monoclinic VWS4 in C2/m; PBEsol+DMFT; largest lasting moment of a d shell in the paramagnet: 0.335 μB; largest instantaneous moment of a d shell: 1.817 μB; mass enhancement of the quasiparticles: 1.234
tetragonal ZrV2N in P4/nmm; OFR2; density of states within about 0.2 eV of the Fermi level: 0.817 states/eV per atom
Mg6S3SeTe2 in Cm; DFT-PBEsol; calculated smallest direct gap: 1.715 eV
monoclinic Hf2NbS5Te in Cm, uniaxial strain ε = -1% along [100]; r2SCAN+D3(BJ); density of states within about 0.2 eV of the Fermi level: 0.359 states/eV per atom; energy relative to the unstrained cell: 0.989 meV/atom; uniaxial stress, positive in tension: -1.313 GPa
HfNi5As in P4/mmm; vdW-DF2; density of states within about 0.2 eV of the Fermi level: 0.493 states/eV per atom
Rb2AgCrI6 in P-3m1, spins alternating (10-11) planes; DFT-r2SCAN; volume: 40.5 Å³ per atom
rhombohedral Hf3NbC2N2 in R-3m; PET-OMat-S (machine-learned potential); bulk modulus: 256 GPa
rhombohedral HgZnSeTe in R3m; DFT (LDA); formation energy: -0.34 eV per atom
tetragonal Pb4HgTe5 in I4/mmm, (001)-plane biaxial strain: +1%; GFN1-xTB (tight binding); energy relative to the unstrained cell: 4.830 meV/atom; mean in-plane stress, positive in tension: 2.590 GPa
tetragonal CaCoNiGe2 in I-4m2, (001)-plane biaxial strain: -2%; DFT-PBEsol; volume: 15.6 Å³ per atom
trigonal Zr2STe3 in P-3m1; r2SCAN+rVV10; density of states within about 0.4 eV of the Fermi level: 0.215 states/eV per atom
orthorhombic RbAuSe in Cmcm, (001)-plane biaxial strain: +2%; GW (G0W0@PBE); calculated smallest direct gap: 3.090 eV
tetragonal Rb2UO4 in I4/mmm; r2SCAN+D3(BJ); calculated band gap: 2.15 eV
alpha-MoB2 in P6/mmm; DFT-PBEsol; elastic Debye temperature: 772.3 K [measured: MoB2 (phase not stated): Debye temperature 534 K (calorimetric, low-temperature heat capacity)]
monoclinic NbMoS4 in P2/m; RPA@r2SCAN; formation energy: -0.96 eV per atom
orthorhombic Pd2Bi in Cmc2_1, in the Pd2Sb lattice; DFT-r2SCAN; elastic Debye temperature: 214.9 K
orthorhombic Ag2In2GaSn3 in C222, (100)-plane biaxial strain: +2%; DFT-r2SCAN (remark: doubtful: the k-mesh, or the interpolation on it, may be too coarse); strain normal to the (100) plane: -1.960 %
C6H11F6N2P in P21/c, at 2 GPa; HSE06+D3(BJ) (remark: doubtful); hole mass (harmonic mean over directions): 6.305 m_e
Sr2Cu2Cr2TeS5 in Pm; HSEsol (remark: doubtful); mean electron effective mass: 0.64 electron masses
ZrTa2C3 in Immm; PET-OMAD-S (machine-learned potential); volume: 11.4 Å³ per atom
tetragonal AuCuBi2O2S2 in P-4m2; N12-SX; calculated band gap: 1.08 eV
orthorhombic Ir5Co in Cmmm; DFT-PBEsol; volume: 13.5 Å³ per atom
Ir2Ga5 in C2/c, -2% uniaxial strain along [010]; DFT-HSE06; volume: 16.0 Å³ per atom
Ge2C3 in C2/m; DFT-HSE06; calculated band gap: 1.34 eV